Simulation summary

With EAM (force field), we obtain for Pt3Cu4 in R3m (remark: without LO-TO splitting) a highest optical phonon frequency at Γ of 258 cm-1. With DFT-r2SCAN, we obtain for Sc$_{6}$SiTe$_{4}$S in C2/m, monoclinic an average distance from the Si site to its 6 nearest neighbors of 2.629 Å. With DFT (LDA), we obtain for BiCuO$_{2}$ in Pma2, orthorhombic (under an applied pressure of 5 GPa) a mean atomic volume of 13.7 Å^3/atom. Calculations on Co$_{7}$Ti in Fm$\bar{3}$m, cubic (under biaxial strain of -2.25% in the (001) plane, other dimensions fixed) with DFT-PBEsol yield a mean NN distance of 2.419 Å, a distance from titanium to the closest atom in its first coordination shell of 2.419 Å and a maximum distance from Ti to its first-shell neighbors of 2.447 Å. Calculations on MoCu3Co2 in P-6m2 with DFT-r2SCAN yield a magnetization M of 0.65 μB/atom. Calculations on Si$_{2}$CSn in Ama2, orthorhombic with DFT-HSE06 (remark: doubtful: it includes the strain energy of another functional's geometry) yield a formation energy of 0.52 eV atom⁻¹. With DFT-HSE06, we obtain for KHCl$_{2}$ in I4/mcm, tetragonal (remark: doubtful: it includes the strain energy of another functional's geometry) a formation energy of -1.30 eV atom⁻¹. Calculations on Co$_{3}$FeSc$_{2}$ in R$\bar{3}$m, rhombohedral (under biaxial strain of +1.6% in the (0001) plane, other dimensions fixed) with MACE-MPA-0 (machine-learned potential) yield an energy relative to the unstrained structure of 6.168 meV atom⁻¹ and an average in-plane stress (tensile positive) of 4.235 GPa. Calculations on Sc$_{4}$P$_{3}$S in Cmmm, orthorhombic (+0.8% (100) biaxial strain) with DFT-PBEsol yield a mean atomic volume of 18.1 Å^3/atom. With DD-r2SCANH, we obtain for Li2Si3O7 in Pbcm (+1.6% uniaxial strain along [100], other dimensions held) a theoretical minimum direct band gap of 9.854 eV. Calculations on SnPb2STe2 in Imm2 with DFT-r2SCAN yield a directionally averaged hole effective mass (harmonic mean) of 0.095 mₑ. Calculations on Cu$_{4}$Y$_{2}$As$_{5}$ in I4/mmm, tetragonal (uniaxial [110] strain of +1.6%) with DFT-HSE06 yield an electronic density of states near the Fermi level (within about 0.4 eV) of 0.247 states/eV per atom, an energy relative to the unstrained structure of 1.760 meV atom⁻¹ and a σ$_{uniaxial}$ (tensile > 0) of 1.861 GPa.